Task: estimate the PBE0-D3(BJ)//ωB97X-D3(BJ) result for the gas-phase ligand exchange Ru(acac)3 + BH3 → RuH(acac)2 + BH2OC(CH3)(CHC(CH3)(O)) (acac: acetylacetonate) (remark: not checked against measurements).
Answer: transition-state enthalpy (298 K, doublet, step 1 of 2) relative to infinitely separated reactants -27.0 kJ mol⁻¹

Task: estimate the PW6B95-D3(BJ)//ωB97X-D3(BJ) result for the gas-phase ligand exchange Pt(MeCp)(CH3)3 + Al(C2H5)3 → Pt(C2H5)(MeCp)(CH3)2 + Al(C2H5)2(CH3) (remark: not checked against measurements; a run didn't converge; a lower saddle may exist).
Answer: enthalpy of the singlet transition state for step 2 of 2 relative to the separated reactants at 298 K 47.6 kJ mol⁻¹

Task: estimate the ωB97M-V//ωB97X-D3(BJ) result for the gas-phase ligand exchange Ni(acac)2 + AlH(CH3)2 → NiH(acac) + Al(acac)(CH3)2 (acac: acetylacetonate) (remark: not checked against measurements; a ground state's spin is unsure).
Answer: ΔH_TS (T = 298 K, triplet, step 2/2, rel. to separated reactants) -119.2 kJ mol⁻¹

Q: What does ωB97M-V//ωB97X-D3(BJ) give for the gas-phase ligand exchange Ir(acac)(cod) + TiCl4 → Ir(cod)Cl + Ti(acac)Cl3 (acac: acetylacetonate, cod: 1,5-cyclooctadiene) (remark: not checked against measurements)?
A: The enthalpy of the singlet transition state for step 2 of 2 relative to the separated reactants at 298 K is -3.3 kJ mol⁻¹.

Q: What does r²SCAN-D4//ωB97X-D3(BJ) give for the gas-phase protolysis Ru(CH3)Cp(CO)2 + CH3OH → Ru(CH3O)Cp(CO)2 + CH4 (remark: the same calculation in ωB97M-V missed its lab check on activation energies)?
A: The enthalpy of the singlet transition state for step 1 of 2 relative to the separated reactants at 298 K is 142.5 kJ mol⁻¹.

Task: estimate the ωB97M-V//ωB97X-D3(BJ) result for the vapor-phase ligand metathesis of ReF6 with AlH3 giving ReHF5 and AlH2F (remark: not checked against measurements; strong spin-orbit coupling is left out).
Answer: transition-state enthalpy (298 K, doublet, step 2 of 2) relative to infinitely separated reactants -112.0 kJ mol⁻¹

Q: What does CCSD(T)//ωB97X-D3(BJ) give for the gas-phase reaction PtF6 + HBr → PtBrF5 + HF (remark: the same calculation in ωB97M-V missed its lab check on activation energies; strong spin-orbit coupling is left out; its basis overbinds saddles with such heavy atoms, so the barrier is probably too low)?
A: The ΔH_TS (T = 298 K, triplet, step 2/2, rel. to separated reactants) is -73.7 kJ mol⁻¹.

Task: estimate the CCSD(T)//ωB97X-D3(BJ) result for the homogeneous gas reaction HfF4 + SiF2 → Hf(SiF3)F3 (bond insertion) (remark: the same calculation in ωB97M-V missed its lab check on activation energies; a lower saddle may exist; part of the path wasn't followed, so the barrier may be higher; a far lower saddle may exist; its basis overbinds saddles with such heavy atoms, so the barrier is probably too low).
Answer: enthalpy of the singlet transition state for step 2 of 2 relative to the separated reactants at 298 K -1.9 kJ mol⁻¹

Q: What does CCSD(T)//ωB97X-D3(BJ) give for the gas-phase addition CrO2Cl2 + NH3 → Cr(NH2O)(OH)Cl2 (remark: not checked against measurements; part of the path wasn't followed, so the barrier may be higher; its basis overbinds saddles with such heavy atoms, so the barrier is probably too low)?
A: The ΔH_TS (T = 298 K, triplet, step 1/2, rel. to separated reactants) is 136.0 kJ mol⁻¹.

Q: What does r²SCAN-D4//ωB97X-D3(BJ) give for the gas-phase addition Ta((CH3)3CN)(N(CH3)2)3 + BCl3 → Ta(BCl2NC(CH3)3)(N(CH3)2)3Cl (remark: not checked against measurements; a lower saddle may exist)?
A: The enthalpy of the singlet transition state for step 1 of 2 relative to the separated reactants at 298 K is -6.5 kJ mol⁻¹.

Q: What does ωB97M-V//ωB97X-D3(BJ) give for the gas-phase ligand exchange MoH2(EtCp)2 + AlH3 → MoH3(EtCp) + AlH2(EtCp) (remark: not checked against measurements)?
A: The enthalpy of the singlet transition state for step 2 of 2 relative to the separated reactants at 298 K is 20.7 kJ mol⁻¹.

Q: What does PBE0-D3(BJ)//ωB97X-D3(BJ) give for the vapor-phase ligand metathesis of WOCl4 with In(CH3)3 giving WO(CH3)Cl3 and In(CH3)2Cl (remark: not checked against measurements)?
A: The enthalpy of the singlet transition state for step 1 of 2 relative to the separated reactants at 298 K is -17.2 kJ mol⁻¹.

Task: estimate the PW6B95-D3(BJ)//ωB97X-D3(BJ) result for the gas-phase ligand exchange Rh(CH2CHCH2)3 + TiCl4 → Rh(CH2CHCH2)2Cl + Ti(CH2CHCH2)Cl3 (remark: not checked against measurements; part of the path wasn't followed, so the barrier may be higher; a lower saddle may exist).
Answer: enthalpy of the singlet transition state for step 1 of 2 relative to the separated reactants at 298 K 41.9 kJ mol⁻¹

Q: What does ωB97M-V//ωB97X-D3(BJ) give for the vapor-phase ligand metathesis of RuOF4 with AlI3 giving RuOF3I and AlFI2 (remark: not checked against measurements)?
A: The enthalpy of the singlet transition state for step 2 of 2 relative to the separated reactants at 298 K is -113.4 kJ mol⁻¹.

Q: What does PW6B95-D3(BJ)//ωB97X-D3(BJ) give for the gas-phase oxidative addition IrCp + CH4 → IrH(CH3)Cp (remark: the same calculation in ωB97M-V missed its lab check on activation energies; DFT didn't confirm the whole path; strong spin-orbit coupling is left out)?
A: The ΔH_TS (T = 298 K, triplet, step 2/2, rel. to separated reactants) is -62.3 kJ mol⁻¹.

Q: What does r²SCAN-D4//ωB97X-D3(BJ) give for the gas-phase reaction Hf(CH3)2Cp2 + HOSiH2OSiH2OH → Hf(OSiH2OSiH2OH)(CH3)2Cp + CpH (path: direct proton transfer from the second OH; second reactant: a molecular model of a pair of neighbouring silanols; surface modeled: silica) (remark: not checked against measurements; part of the path wasn't followed, so the barrier may be higher)?
A: The enthalpy of the singlet transition state for step 2 of 2 relative to the separated reactants at 298 K is 23.0 kJ mol⁻¹.

Q: What does r²SCAN-D4//ωB97X-D3(BJ) give for Ir(acac)(cod) + SiH2Cl2 → Ir(SiHCl2)(cod) + Hacac (gas phase) (Hacac: acetylacetone (enol), acac: acetylacetonate, cod: 1,5-cyclooctadiene) (remark: not checked against measurements)?
A: The enthalpy of the singlet transition state for step 2 of 2 relative to the separated reactants at 298 K is 19.4 kJ mol⁻¹.

Task: estimate the ωB97M-V//ωB97X-D3(BJ) result for the gas-phase reaction CoCp2 + Si(OCH3)(OSiH3)3 → Co(CH3O)Cp + Si(OSiH3)3(cyclo[CHCHCHCHCH]) (second reactant: a molecular model of a methoxy group; surface modeled: silica) (remark: not checked against measurements; another of the model's groups binds in the highest saddle, which may lie too low; spin-contaminated).
Answer: transition-state enthalpy (298 K, doublet, step 2 of 2) relative to infinitely separated reactants 186.3 kJ mol⁻¹

Q: What does r²SCAN-D4//ωB97X-D3(BJ) give for the gas-phase addition VOCl3 + BCl3 → V(BCl2O)Cl4 (remark: not checked against measurements)?
A: The enthalpy of the singlet transition state for step 2 of 2 relative to the separated reactants at 298 K is 29.7 kJ mol⁻¹.

Task: estimate the PBE0-D3(BJ)//ωB97X-D3(BJ) result for the vapor-phase ligand metathesis of WBr5 with BCl3 giving WBr4Cl and BBrCl2 (remark: not checked against measurements; strong spin-orbit coupling is left out).
Answer: transition-state enthalpy (298 K, doublet, step 1 of 2) relative to infinitely separated reactants 2.0 kJ mol⁻¹

Q: What does PW6B95-D3(BJ)//ωB97X-D3(BJ) give for the homogeneous gas-phase conversion of NbBr5 to Nb(N(CH3)2)Br4 by ligand exchange with Al(N(CH3)2)3 releasing Al(N(CH3)2)2Br (remark: not checked against measurements)?
A: The enthalpy of the singlet transition state for step 2 of 2 relative to the separated reactants at 298 K is -115.9 kJ mol⁻¹.

Q: What does PBE0-D3(BJ)//ωB97X-D3(BJ) give for the gas-phase ligand exchange MoO2I2 + Al(N(CH3)2)3 → MoO2(N(CH3)2)I + Al(N(CH3)2)2I (remark: not checked against measurements)?
A: The enthalpy of the singlet transition state for step 2 of 2 relative to the separated reactants at 298 K is -108.4 kJ mol⁻¹.

Task: estimate the PW6B95-D3(BJ)//ωB97X-D3(BJ) result for the gas-phase ligand exchange MoCp2Cl2 + SiH3N(CH3)2 → Mo(N(CH3)2)Cp2Cl + SiH3Cl (remark: not checked against measurements; part of the path wasn't followed, so the barrier may be higher).
Answer: enthalpy of the singlet transition state for step 1 of 2 relative to the separated reactants at 298 K 129.5 kJ mol⁻¹

Task: estimate the PBE0-D3(BJ)//ωB97X-D3(BJ) result for the vapor-phase ligand metathesis of TiI4 with Ga(CH3)3 giving Ti(CH3)I3 and Ga(CH3)2I (remark: not checked against measurements).
Answer: enthalpy of the singlet transition state for step 1 of 2 relative to the separated reactants at 298 K 5.7 kJ mol⁻¹

Task: estimate the PW6B95-D3(BJ)//ωB97X-D3(BJ) result for the gas-phase reaction Ta(OH)3I2 + H2O → Ta(OH)4I + HI (remark: the same calculation in ωB97M-V missed its lab check on activation energies).
Answer: enthalpy of the singlet transition state for step 2 of 2 relative to the separated reactants at 298 K -14.0 kJ mol⁻¹

Q: What does PBE0-D3(BJ)//ωB97X-D3(BJ) give for the gas-phase ligand exchange Pt(CH2CHCH2)2 + SiH3N(CH3)2 → Pt(CH2CHCH2)(N(CH3)2) + SiH3CH2CHCH2 (remark: not checked against measurements)?
A: The enthalpy of the singlet transition state for step 1 of 2 relative to the separated reactants at 298 K is 84.5 kJ mol⁻¹.

Task: estimate the CCSD(T)//ωB97X-D3(BJ) result for the vapor-phase ligand metathesis of RuOF4 with Al(CH3)2Cl giving RuOClF3 and Al(CH3)2F (remark: not checked against measurements; its basis overbinds saddles with such heavy atoms, so the barrier is probably too low).
Answer: enthalpy of the singlet transition state for step 2 of 2 relative to the separated reactants at 298 K -96.4 kJ mol⁻¹

Task: estimate the ωB97M-V//ωB97X-D3(BJ) (ωB97X-V for some structures) result for the gas-phase ligand exchange Ru(acac)2(CO)2 + BH3 → RuH(acac)(CO)2 + BH2OC(CH3)(CHC(CH3)(O)) (acac: acetylacetonate) (remark: not checked against measurements).
Answer: enthalpy of the singlet transition state for step 1 of 2 relative to the separated reactants at 298 K -19.4 kJ mol⁻¹

Q: What does r²SCAN-D4//ωB97X-D3(BJ) give for the gas-phase ligand exchange HfI4 + BCl3 → HfClI3 + BCl2I (remark: not checked against measurements)?
A: The enthalpy of the singlet transition state for step 2 of 2 relative to the separated reactants at 298 K is 31.6 kJ mol⁻¹.

Task: estimate the PW6B95-D3(BJ)//ωB97X-D3(BJ) result for the vapor-phase conversion of PtF6 to Pt(N(CH3)2)F5 by ligand exchange with SiH3N(CH3)2 (byproduct SiH3F) (remark: not checked against measurements; one step's saddle wasn't found in DFT; strong spin-orbit coupling is left out).
Answer: ΔH_TS (T = 298 K, triplet, step 2/2, rel. to separated reactants) -224.1 kJ mol⁻¹

Q: What does ωB97M-V//ωB97X-D3(BJ) give for the vapor-phase conversion of RhCl3 to Rh(N(CH3)2)Cl2 by ligand exchange with SiH3N(CH3)2 (byproduct SiH3Cl) (remark: not checked against measurements; the saddle lies below the separated products; a ground state's spin is unsure; part of the path wasn't followed, so the barrier may be higher)?
A: The enthalpy change from the separated reactants to the singlet activated complex at 298 K is -116.8 kJ mol⁻¹.

Task: estimate the ωB97M-V//ωB97X-D3(BJ) result for the gas-phase reaction Ru(cyclo[CHCHCHCHN])(EtCp) + Si(CH3)(OSiH3)3 → Ru(cyclo[CHCHCHCHN])(CH3) + Si(OSiH3)3(cyclo[C(CH2CH3)CHCHCHCH]) (second reactant: a molecular model of a methyl; surface modeled: a low-k organosilicate) (remark: not checked against measurements).
Answer: enthalpy of the singlet transition state for step 1 of 2 relative to the separated reactants at 298 K 249.1 kJ mol⁻¹